DFT results

Ga$_{3}$Pt$_{4}$La$_{2}$Ge [#115] | r2SCAN meta-GGA | CIE 1976 lightness 76 | a* coordinate in CIELAB color space 6 | color parameter b* 3 | CIELAB chroma C* 7